* Au4Cu2ZrPbTe8 (Amm2): GAM (remark: doubtful: it includes the strain energy of another functional's geometry) enthalpy of mixing ΔH_mix from the I-42m end members Au2CuPbTe4 and Au2CuZrTe4 2.677 meV atom⁻¹